Simulation summary

Q: What does harmonic transition-state theory on RPBE//rev-vdW-DF2 give for the dissociation of Al(CH3CH(CH2)CH3)Cl2* into AlCl2* and CH3CH(CH2)CH3* on Al-terminated Ni2Al3(10-11)?
A: The log10 of the forward rate constant in s⁻¹ at 200 °C is 0.4, the log10 of the forward rate constant in s⁻¹ at 300 °C is 2.5, the log10 of the forward rate constant in s⁻¹ at 400 °C is 4.0, the log10 of the reverse rate constant in s⁻¹ at 300 °C, per site at unit coverages is 3.2 and the log10 of the reaction probability per incident gas molecule at 300 °C is -3.1.

Q: What does harmonic transition-state theory on rev-vdW-DF2 give for the reaction Mo(CH2CHCH2)Cp(CO)2* + O* → Mo(CH2CHCH2)Cp(CO)* + CO2* on Mo(110) precovered with 4.6 O per nm² (simulation cell of 1.75 nm² in the surface plane) (remark: this method missed its lab check on clean surfaces' barriers; the barrier may be too high, as the path starts above the reactants' lowest state; may be too fast, as any rise to the separated fragments isn't counted)?
A: The log10 k_fwd (s⁻¹ per site, unit coverages) at 200 °C is -14.4, the log10 k_fwd (s⁻¹ per site, unit coverages) at 300 °C is -9.6 and the log10 k_fwd (s⁻¹ per site, unit coverages) at 400 °C is -6.2.

Task: estimate the LAK on r2SCAN geometries result for an O atom (bonded to 1 In, 1 Ga and 2 Zn; 2.80 Å from the defect) at an O vacancy holding one H (charge -1; as H on metal; the missing O was bonded to 2 In and 1 Ga; nearest metals In at 2.0 Å, In at 2.1 Å, Ga at 2.1 Å, Zn at 2.7 Å and Zn at 3.2 Å) in amorphous In-Ga-Zn-O (In:Ga:Zn = 2:1:1) (remark: such values missed their lab check; a learned potential made the glass; it may ionize in a larger cell; metals trap two of the electrons, and in HSE06 such forms are almost never as stable as charge +1).
Answer: ¹⁷O quadrupole coupling constant (C_Q) 1.57 MHz

Task: estimate the PBEsol result for N migration along the Ti-terminated Ir(111)/TiN(111) coincidence interface (surface cell ratio 16:13, misorientation 13.9°, ε1 = 0.8% and ε2 = 0.8% in TiN) (remark: the same calculation in r2SCAN missed its lab check; an idealized interface).
Answer: energy barrier for interstitial nitrogen migration parallel to [-101] 2.19 eV and energy barrier for interstitial nitrogen migration parallel to [1-21] 2.19 eV

Task: estimate the rev-vdW-DF2 result for a bilayer of α-In2Se3-type Al2Te3, top layer fourfold side down and bottom layer fourfold side up, sliding from AcBbA BcCaB to AcBbA CaAbC stacking (bottom-up stacking notation, uppercase anions) (remark: the same calculation in r2SCAN+rVV10 missed its lab check; sensitive to the choice of valence shells).
Answer: shear domain-wall width w from the Frenkel-Kontorova (FK) model 4.04 nm

Q: What does r2SCAN on HSE06 geometries give for silicon replacing yttrium adjacent to silicon replacing yttrium in cubic Y2O3 (Ia-3) (charge +1, spin 1/2, on the Y site with 6 O at a mean 2.28 Å and the Y site with 6 O at a mean 2.28 Å, about C1 symmetry, nucleus: O with 4 Y at 2.22 to 2.39 Å, 2.39 Å from the atom with the most spin) (remark: this charge is never the stable one; in a test radical the isotropic part was over 25% off the all-electron value)?
A: The ¹⁷O hyperfine coupling (A_xx + A_yy + A_zz)/3 is -18.8 MHz and the anisotropic ¹⁷O hyperfine coupling constant b (A∥ = a + 2b) is -3.70 MHz.

Q: What does HSE06 give for tantalum in an interstitial position in wurtzite AlN (remark: a lower state may be missing; a charge may not be stable; this method missed its lab check)?
A: The lowest stable net charge is -2 e.

Task: estimate the HSE06 on r2SCAN+rVV10 geometries result for zinc blende GaN doped with 8.33% Cr on the cation sites (relaxed lattice parameters and positions (zero stress), one Ga44Cr4N48 SQS, no configurational averaging) (remark: this method missed its lab check).
Answer: calculated energy band gap (counting any defect levels) 1.5 eV

Task: estimate the HSE06 result for lithium replacing gallium adjacent to aluminum replacing gallium in β-Ga2O3 (C2/m) (charge +1, spin 3/2, on the Ga site with 4 O at a mean 1.84 Å and the Ga site with 6 O at a mean 2.00 Å, about C1 symmetry, nucleus: Al with 6 O at 1.87 to 2.02 Å, part of the defect, 1.94 Å from the atom with the most spin) (remark: the ground state is unsure; the sign means little, as η is near 1).
Answer: e²qQ/h of ²⁷Al 3.23 MHz and η 0.94

Q: What does HSE06 give for Y on Zr's site next to Y on Zr's site in HfZrO4 (Pc) (polar orthorhombic phase, Hf and Zr in alternate (001) planes, charge -1, spin 1/2, about C1 symmetry, nucleus: O with 2 Hf at 2.05 to 2.25 Å and 1 Zr at 2.18 Å, 2.38 Å from the atom with the most spin) (remark: this charge is never the stable one)?
A: The ¹⁷O hyperfine coupling (A_xx + A_yy + A_zz)/3 is -34.9 MHz, the anisotropic ¹⁷O hyperfine coupling constant b (A∥ = a + 2b) is -38.4 MHz, the ¹⁷O C_Q is -3.69 MHz, the η is 0.53, the site spin magnetisation (Voronoi-cell integration) is 0.232 electrons and the s-orbital spin population in the atom's PAW sphere is 0.006 electrons.

Q: What does rev-vdW-DF2 give for the reaction O2* → 2 O* on Ru(10-15) precovered with 1.2 dmbd per nm² (1.69 nm² cell, dmbd: 2,3-dimethylbutadiene) (remark: this method missed its lab check on clean surfaces' barriers)?
A: The reverse activation energy relative to the separately adsorbed products is 3.69 eV.

Task: estimate the LAK on r2SCAN geometries result for an O atom (bonded to 3 In and 1 Zn; 3.80 Å from the defect) at an O vacancy with one H 2.5 Å away (charge -1; as H on metal; the missing O was bonded to 4 In; the metals nearest to the vacant site are In at 1.9 Å, In at 2.0 Å, In at 2.5 Å, In at 2.7 Å and Ga at 3.6 Å) in amorphous InGaZnO4 of low density (5.53 g/cm³) (remark: such values missed their lab check; a learned potential made the glass; metals trap two of the electrons, and in HSE06 such forms are almost never as stable as charge +1; includes a lasting rearrangement of the glass).
Answer: ¹⁷O quadrupole coupling constant (C_Q) -1.30 MHz